Formula; Symmetry; Theory; Remark; Mean electron effective mass [electron masses]
SiGeS₂Se₂; P2₁; HSE06+D3(BJ); -; 0.78
Mg₂ZnCd₃S₂Se₄; P1; r2SCAN; -; 0.18
Rb2NaLiBr4; P4mm; r2SCAN; -; 0.39
SrSnP₂O₈; C2/m; WC; -; 0.65
SrCaW₂O₈; I4̄; r2SCAN; doubtful; 3.31
KLaO₂; P6₃/mmc; LDA; doubtful; 0.51
Mg₃Pb₂HgS₆; P3m1; optB86b-vdW; -; 0.26
NaBiHf2O6; R3; TASK; -; 0.61
GaAl₄N₂P₃; I4̄m2; r2SCAN; doubtful: the gap is so narrow that the bands may be inverted; 0.15
Au₂MgSiTe₄; I4̄; HSE06; -; 0.09
In₆GaP₃As₄; R3m; HSE06; -; 0.05
CdPbSe₂; Pmc2₁; r2SCAN; -; 0.47